First-principles data

HSE06 on r2SCAN geometries run on amorphous In-Zn oxide (In:Zn = 1:5), O atom (bonded to 4 Zn; 3.36 Å from the defect) at an O vacancy (charge 0; the missing O was bonded to 4 Zn; nearest metals Zn at 1.7 Å, Zn at 1.8 Å, Zn at 1.9 Å, Zn at 2.1 Å and Zn at 3.2 Å) (remark: such values missed their lab check; a learned potential made the glass; it may ionize in a larger cell) finished: ¹⁷O quadrupole coupling constant (C_Q) = 3.06 MHz
PBEsol on HSE06 geometries run on wurtzite GaN (P63mc), Ca on Ga's site next to interstitial F, charge -1, spin 1/2, about C1 symmetry finished: total spin population on the Ca atoms = 0.03 electrons, total spin population on the F atoms = 0.05 electrons, total spin population on the Ga atoms = 0.01 electrons, total spin population on the N atoms = 0.92 electrons
DFT-r2SCAN run on beta-Si3N4 (P63/m), Al on Si's site next to Al on Si's site, in its lowest form at each charge (remark: the supercell may bias an open shell's anisotropy; not checked against measurements) finished: gradient of formation energy against tensile biaxial strain, (001) plane, charge -1, p-type limit (EF at VBM) = -254 meV/%, strain derivative of the defect formation energy for uniaxial stress along [100] (tensile strain positive), charge state -1, EF at the VBM, minimum over defect orientations = -99 meV/%, strain coefficient of the formation energy (tension positive) for uniaxial loading along [100] with free lateral relaxation, most positive over orientations, charge -1, Fermi level at EV = -60 meV/%
ωB97M-V/C-PCM//B3LYP-D4 run on oxidative attack of H2O2 on the Si–Si bond of Si(SiH3)F2–SiH3 (a cluster representing silicon) in water, 1 M etchant, +2 explicit H2O, multi-step oxidation (remark: this method missed its lab check; the change with temperature is unreliable) finished: log10 of the per-bond transition state theory rate in s⁻¹ at 80 °C in 1 M etchant = -0.8
HSE06-D3//r2SCAN+rVV10 run on Si2Cl6 adsorbed at a hydroxylated wurtzite ZnO(0001) surface bearing 5.6 OH in bridging sites per nm², coverage 0.92 per nm², reacted: split into Si2Cl5 (on O) and Cl (on Zn), 1 Si-Cl bond opened (remark: not checked against measurements; the slab has an unscreened polarization field; other products may be lower) finished: reactive adsorption energy relative to the gas-phase molecule (negative = exothermic) = -4.07 eV
HSE06 ΔSCF on r2SCAN+rVV10 geometries run on (101)-oriented α-cristobalite SiO2 with a single-silanol surface concentration of 4.9 × 10¹⁴ cm⁻², C atom (bonded to 2 H, C and Al; C-C 1.54 Å, C-Al 1.97 Å) of intact adsorbed AlEt2Cl, adsorption density 0.61 nm⁻² (remark: its lab check passed, but had no case like this) finished: EB(C 1s) (adsorbate-free surface E_vac = 0, calibrated to one experimental line) = 289.01 eV
rev-vdW-DF2 run on clean Mo(110), band of the antisymmetric Mo-N stretch of NH2 bonded to two Mo (one mode per cell) at the reacting site before the step NH2* → NH* + H* (earlier: NH2 is adsorbed alone), A_cell = 1.1 nm² (remark: such values missed their lab check in r2SCAN+rVV10) finished: harm. freq. = 330 1/cm
r2SCAN+rVV10//rev-vdW-DF2 run on the reaction MoI* + H* → Mo* + HI* on Mo/Si-terminated tetragonal MoSi2(110) (remark: the same calculation in rev-vdW-DF2 missed its lab check; no saddle, and the path may rise further; the top lies below the separated reactants or products) finished: E_max(proposed path) − ΣE(separately adsorbed reactants) = 1.88 eV
transition-state theory with Eckart tunneling on PBE0-D3(BJ)//ωB97X-D3(BJ) run on the gas-phase silylation Pt(CH3)2(cod) + SiH2Cl2 → Pt(SiHCl2)(CH3)(cod) + CH4, cod: 1,5-cyclooctadiene (remark: not checked against measurements) finished: common logarithm of the high-pressure limiting rate coefficient in cm³ molecule⁻¹ s⁻¹ at 100 °C = -21.7, common logarithm of the high-pressure limiting rate coefficient in cm³ molecule⁻¹ s⁻¹ at 200 °C = -20.5, common logarithm of the high-pressure limiting rate coefficient in cm³ molecule⁻¹ s⁻¹ at 300 °C = -19.7, common logarithm of the high-pressure limiting rate coefficient in cm³ molecule⁻¹ s⁻¹ at 400 °C = -19.1
DFT-r2SCAN run on indium gallium oxide (amorphous, 2 In per 1 Ga), O atom (bonded to 4 In; 3.75 Å from the defect) at interstitial H (charge +1; as a hydroxyl; nearest metals In at 2.5 Å, Ga at 2.6 Å, In at 2.6 Å, Ga at 2.8 Å and In at 2.8 Å) (remark: not checked against measurements; a learned potential made the glass; without the cell's charged background, about 0.2 eV higher per unit of positive charge; with the core hole its sign may differ) finished: initial-state chemical shift of the O 1s binding energy from its mean in the defect-free film = 0.36 eV, initial-state contribution to the O 1s binding energy shift, referenced to the same atom with no defect present = 0.20 eV
DFT-r2SCAN run on Ti substituting for Si at the coincidence interface of tetragonal MoSi2(110) with Si-terminated 3C-SiC(111), one solute atom per 0.71 nm², matched at 4:9 surface cells, rotated by 0.1°, SiC strained by -2% and -2.3% (remark: not checked against measurements; an idealized interface, with no sites tried inside the SiC) finished: E_seg^FS, substitutional solute from bulk MoSi2 to the MoSi2 fracture surface (negative = bound) = -1.42 eV
PBEsol on r2SCAN geometries run on ZrC (Fm-3m), Si migration by the vacancy mechanism, on Zr's site, paired with a vacancy of Zr (remark: not checked against measurements; a lower path may be missing; activation energies built on it missed their lab check) finished: Em (3D) = 4.61 eV, highest transition-state energy among the impurity hops, referenced to the ground-state impurity–vacancy complex = 2.69 eV
DFT (LDA) run on bilayer MoSSe with the Se–Se interface (S–Mo–Se/Se–Mo–S) and AbA BcB stacking, under 4 GPa of vertical compressive stress, atomic planes lettered upward, capitals mark anions (remark: not checked against measurements) finished: theoretical energy band gap = 1.02 eV
RPBE//r2SCAN+rVV10 run on Cl/Pd(111) with 15.3 Cl atoms nm⁻² adsorbed on the originally clean surface, A = 0.79 nm² per surface cell (remark: a rebuilt layer, which a real surface needn't reach; its electronic state is in doubt; r2SCAN+rVV10 missed its lab check on level shifts; r2SCAN+rVV10's magnetism here may be an artefact) finished: vacuum level relative to the Fermi level = 5.78 eV, work-function difference, modified minus unmodified surface = 0.76 eV
DD-r2SCAN run on α-Al2O3 (R-3c), W-on-Al substitution, total magnetization (μB): 1 for q = +2, 2 for q = +1 (remark: a lower state was found; such values missed their lab check) finished: E(q = +2, Req of q = +1) − E(q = +2, Req of q = +2) = 1.25 eV, dimensionless Huang–Rhys coupling constant S for the defect relaxing in charge state +2 from its charge +1 geometry = 15, effective phonon energy ħΩ in charge state +2, along the +2/+1 configuration coordinate = 77 meV, E(q = +1, Req of q = +2) − E(q = +1, Req of q = +1) = 1.29 eV, dimensionless Huang–Rhys coupling constant S for the defect relaxing in charge state +1 from its charge +2 geometry = 16, effective phonon energy ħΩ in charge state +1, along the +2/+1 configuration coordinate = 75 meV
LDA + Landauer transport run on Mn substituting for Ru at the Σ7 (321)[-111] symmetric tilt grain boundary in CsCl-type RuAl, 3.0 solute atoms per nm² (remark: the same calculation in r2SCAN missed its lab check on pure metals' clean boundaries; what a magnetic solute adds depends strongly on the functional; may not be converged) finished: spin-up specific resistance = 2.05 fΩ m², spin-down specific resistance = 3.32 fΩ m²
DFT-HSE06 run on amorphous HfO2 film on amorphous In2O3, Hf atom (bonded to 5 O at 1.95 to 2.50 Å and 1 N at 2.22 Å; bonded to the added N; 1.0 Å into the amorphous HfO2 from the interface) at an O vacancy with added NH (charge +5; spin moment 1 μB; 1.3 Å into the amorphous In2O3 from the interface) in a stack (remark: one small model of the interface; includes a wider rearrangement of the stack; atoms move off their sites; the passivant doesn't stay bonded at the defect) finished: IAO partial charge on Hf in the ground state = 1.57 e
PBEsol ΔSCF on r2SCAN+rVV10 geometries run on a-HfO2 (6.7 OH/nm²), C atom (bonded to 3 H and B; one of 3 alike) of intact adsorbed BMe3, adsorption density 0.84 nm⁻² (remark: not checked against measurements; one small patch, and a learned potential made the glass) finished: core-level C 1s binding-energy shift (relative to C bonded to 3 H and B in gaseous BMe3) = -2.45 eV
r2SCAN with half a core hole run on indium gallium oxide (amorphous, 1 In per 5 Ga), O atom (neighbours Ga at 1.79 Å (which has 4 O), Ga at 1.93 Å (5 O), In at 2.17 Å (6 O)), lower-energy rearrangement of defect-free quenched sample 3, with a broadening of 1 eV, photon energies calibrated to the peak measured for ZnO (remark: not checked against measurements; a learned potential made the glass) finished: O K-edge absorption intensity at the top of peak 1 of 3 (as a cross section) = 1.24 Mb, O K-edge absorption cross section at the 2nd of 3 peaks = 0.91 Mb, O K-edge XANES intensity at the top of peak 3 of 3 (as a cross section) = 0.86 Mb
optB88-vdW//rev-vdW-DF2 run on reaction Cu(P(CH3)3)Cp(g) + 23/2 O3(g) → Cu(s) + P(CH3)3(g) + 4 CO2(g) + CO(g) + 23/2 O2(g) + 5/2 H2O(g) (remark: this method missed its lab check, putting depositions too far uphill) finished: reaction energy (electronic) = -39.35 eV, ΔG_rxn (200 °C, each gas at 1 bar) = -44.35 eV, ΔG_rxn (300 °C, each gas at 1 bar) = -45.42 eV, ΔG_rxn (400 °C, each gas at 1 bar) = -46.46 eV
r2SCAN + T-matrix and Boltzmann transport run on diamond (C), substitutional Fe, q = +1, 1 unpaired spin, defect density 1e20 cm⁻³, without phonon-carrier scattering (remark: this method missed its lab check on dopants that give free carriers; leaves out scattering by the defect's spin or reorientation) finished: average phonon-defect relaxation rate 1/τ at 4 THz, mass mismatch only = 0.71 ns⁻¹, average phonon-defect relaxation rate 1/τ at 6 THz, mass mismatch only = 5.3 ns⁻¹, average phonon-defect relaxation rate 1/τ at 8 THz, mass mismatch only = 33 ns⁻¹, average phonon-defect relaxation rate 1/τ at 12 THz, mass mismatch only = 370 ns⁻¹, average phonon-defect relaxation rate 1/τ at 16 THz, mass mismatch only = 90 ns⁻¹, average phonon-defect relaxation rate 1/τ at 24 THz, mass mismatch only = 74 ns⁻¹
optB86b-vdW run on antiparallel bilayer of H-WTe2 in AbA CbC stacking, anion positions in capital letters, lowest atomic plane first (remark: not checked against measurements; sensitive to the choice of valence shells) finished: total energy relative to the AbA BaB configuration = 47.54 meV per unit cell, vertical distance between the nearest atomic planes of adjacent layers = 3.644 Å
RPBE at r2SCAN's lattice run on MgO (Fm-3m), B-on-Mg substitution, q = 0, C3v finished: mean separation of the defect's boron atom from 3 neighbouring oxygen atoms = 1.549 Å
rev-vdW-DF2//r2SCAN+rVV10 run on clean p(2×2)-reconstructed Si(100) surface with asymmetric (buckled) dimers after uptake of 13.5 N atoms/nm², reaction NH3(g) → N(surface) + 3/2 H2(g), A = 1.18 nm² per surface cell (remark: r2SCAN+rVV10 missed its lab check on metals; a rebuilt layer, which a real surface needn't reach) finished: average ΔE of reaction over the coverage range from zero to the present coverage = -0.68 eV
rev-vdW-DF2 run on the reaction CH2CHCHC* → CHCHCHC* + H* on Ir(100) (remark: not checked against measurements) finished: surface reaction energy ΔE, each adsorbate in its own cell = -0.42 eV
PBEsol + Landauer transport run on Mg at the Σ5 (210)[001] symmetric tilt grain boundary in fcc Al, substituting for Al, 1.12 solute atoms per nm² (remark: the same calculation in r2SCAN missed its lab check on pure metals' clean boundaries; may not be converged) finished: additional specific resistance due to the solute = 0.041 fΩ m², RA product = 0.427 fΩ m², mean electron reflection probability = 38.9 %, Landauer conductance per unit area = 0.9116 ×10¹⁵ S/m²
DD-RSH-CAM run on macedonite (PbTiO3), Rh-on-Ti substitution (remark: less sure for a partly filled d or f shell; a charge may not be stable) finished: transition level ε(3+/+) measured from the VBM = 0.15 eV, transition level ε(3+/+) measured down from the CBM = 3.71 eV
LAK on r2SCAN geometries run on indium gallium oxide (amorphous, 1 In per 1 Ga), H atom (of a hydroxyl; nearest O at 0.973 and 2.25 Å; its O has Ga at 2.09 Å (which has 4 O), In at 2.40 Å (6 O), In at 2.40 Å (6 O)) at interstitial H (charge -1; as a hydroxyl; nearest metals Ga at 2.6 Å, In at 2.6 Å, In at 2.6 Å, Ga at 3.1 Å and In at 3.2 Å) (remark: such values missed their lab check, which had only other elements; a learned potential made the glass; it may ionize in a larger cell; metals trap two of the electrons, and in HSE06 such forms are almost never as stable as charge +1; includes a lasting rearrangement of the glass) finished: C_Q(²H) = 0.280 MHz, quadrupole asymmetry parameter η = 0.03
HSE06 on r2SCAN+rVV10 geometries run on antipolar orthorhombic (Pbca) Hf0.5Zr0.5O2 with Gd on 12.5% of the cation sites and compensating vacancies on 3.12% of the O sites, clamped to the polar phase's (001) plane at 0% biaxial strain, in its own lowest orientation, one quasi-random Hf14Zr14Gd4O62 cell (remark: not checked against measurements; 4f levels left out) finished: HOMO offset relative to the polar Pca2_1 film, with levels aligned at the anions = -0.05 eV, CBO with respect to the polar Pca21 film, aligned at the anions = -0.05 eV
HSE06 on r2SCAN geometries run on amorphous oxide with a metal composition of In:Ga:Zn = 5:1:6, O atom (bonded to 1 Ga and 3 Zn; 3.34 Å from the defect) at an O vacancy with one H 2.7 Å away (charge -1; as H on metal; the missing O was bonded to 1 In, 1 Ga and 1 Zn; the metals nearest to the vacant site are Ga at 1.6 Å, Zn at 1.7 Å, In at 2.3 Å, Zn at 3.2 Å and Zn at 3.7 Å) (remark: such values missed their lab check; a learned potential made the glass; it may ionize in a larger cell; metals trap two of the electrons, and in HSE06 such forms are almost never as stable as charge +1) finished: ¹⁷O quadrupole coupling constant (C_Q) = -2.87 MHz
ωB97M-V/C-PCM//B3LYP-D4 with no outer waters run on complexation reaction [Mo(OH)4(H2O)2] + C2H4O2 ⇌ [Mo(C2H3O2)(OH)3(H2O)2] + H2O in aqueous medium, ligand, in any protonation state: acetate (remark: not checked against measurements, and ωB97M-V/SMD's mean absolute error on binding constants is 9.3 log units) finished: log10 equilibrium constant (25 °C) = 6.0
r2SCAN+rVV10 run on polar orthorhombic (Pca21) ZrO2 with Pr on 12.5% of the cation sites and compensating vacancies on 3.12% of the O sites, stress-free, one quasi-random Zr28Pr4O62 cell (remark: the polar phase is strongly distorted) finished: cell volume per cation = 35.00 Å^3, average polar anion displacement relative to the fluorite structure = 0.175 Å